(331)-oriented Ga7 In1 Sb8 surface (F-43m)
functional: r²SCAN+rVV10
remark: may be polar
surface energy σ: 0.79 J/m²

(10-13)-oriented Cu1 Ga1 Zr1 surface (P6_3/mmc)
functional: r2SCAN meta-GGA
surface energy σ: 1.72 J/m²

(100)-oriented O4 Sn3 surface (P2_1/c)
functional: r²SCAN+rVV10
surface energy σ: 0.21 J/m²

(21-1)-oriented Mo1 Ta1 Ti4 surface (C2/m)
functional: r2SCAN meta-GGA
surface energy σ: 2.17 J/m²

(01-12)-oriented F6 Ni1 Zn1 surface (R-3), spin polarization neglected
functional: r2SCAN meta-GGA
surface energy σ: 0.42 J/m²

(001)-oriented Cu8 S12 Sn3 Ti1 surface (P1)
functional: r2SCAN meta-GGA
remark: may be polar
surface energy σ: 0.34 J/m²

(110)-oriented In1 Rh1 Sc2 surface (P4/mmm)
functional: r2SCAN meta-GGA
surface energy σ: 1.22 J/m²

(0001)-oriented Na8 O18 Si7 surface (R-3m)
functional: r2SCAN meta-GGA
remark: may be polar
surface energy σ: 1.46 J/m²

(100)-oriented Cr1 Mg7 O32 Sc16 surface (P-43m)
functional: r2SCAN meta-GGA
surface energy σ: 1.35 J/m²

Hf4ZrC4 (Cm), (001) surface
functional: r2SCAN meta-GGA
surface energy σ: 2.19 J/m²

Ag16Sn7RuTe8S16 (P1), (100) surface
functional: r²SCAN+rVV10
surface energy σ: 0.41 J/m²

(113)-oriented Ni1 Ta1 V1 surface (Amm2), spin polarization neglected
functional: r2SCAN meta-GGA
surface energy σ: 2.92 J/m²

YCu6In6 (Immm), (100) surface
functional: r2SCAN meta-GGA
surface energy σ: 1.02 J/m²

(001)-oriented Cd2 P1 Sb3 Sn2 surface (C2)
functional: r2SCAN meta-GGA
surface energy σ: 0.51 J/m²

Ba2LuAuO4 (P4/mmm), (110) surface
functional: r2SCAN meta-GGA
remark: may be polar
surface energy σ: 1.59 J/m²

(01-11)-oriented Al1 Ge2 Rh2 surface (P-3m1)
functional: r2SCAN meta-GGA
surface energy σ: 1.21 J/m²

(10-2)-oriented Cs8 F48 H8 Hg7 Ru1 surface (P1)
functional: r2SCAN meta-GGA
surface energy σ: 0.13 J/m²

(112)-oriented Pt7 Si2 Sn1 surface (I4/mmm)
functional: r2SCAN meta-GGA
surface energy σ: 1.64 J/m²

(001)-oriented Al1 Mn5 surface (P2/m)
functional: r2SCAN meta-GGA
remark: perhaps lowered by a distortion
surface energy σ: 1.93 J/m²

MgHg3Te4 (P-43m), (100) surface
functional: r²SCAN+rVV10
remark: may be polar
surface energy σ: 1.05 J/m²

(210)-oriented Al2 Bi1 S4 surface (P4/nnc)
functional: r²SCAN+rVV10
surface energy σ: 0.48 J/m²

(11-21)-oriented Cu3 Ga1 Nb2 surface (P6_3/mmc)
functional: r2SCAN meta-GGA
surface energy σ: 2.13 J/m²

(001)-oriented Al14 Ca13 surface (C2/m)
functional: r2SCAN meta-GGA
surface energy σ: 0.84 J/m²

(131)-oriented Hg1 Na2 Sn1 Te4 surface (I-4)
functional: r²SCAN+rVV10
remark: perhaps lowered by a distortion
surface energy σ: 0.32 J/m²

(221)-oriented Ge2 Mg1 Y2 surface (P4/mbm)
functional: DFT (PBEsol)
surface energy σ: 1.39 J/m²

(111)-oriented Co3 In1 N1 surface (Pm-3m)
functional: r2SCAN meta-GGA
surface energy σ: 1.47 J/m²

(131)-oriented Au1 Ca2 Zn5 surface (Cmcm)
functional: r2SCAN meta-GGA
surface energy σ: 0.94 J/m²

Nd8AlCr7O24 (P-1), (021) surface
functional: r²SCAN+U
surface energy σ: 1.59 J/m²

(101)-oriented K1 Na1 O1 surface (P4/nmm)
functional: r2SCAN meta-GGA
surface energy σ: 0.41 J/m²

VO2(B) (C2/m), (100) surface
functional: r²SCAN+U
surface energy σ: 0.72 J/m²

AgCd2AlS4 (I-42m), (101) surface
functional: r²SCAN+rVV10
surface energy σ: 0.63 J/m²

(101)-oriented Cu1 In1 Mg1 Te3 surface (C222_1)
functional: r²SCAN+rVV10
surface energy σ: 0.46 J/m²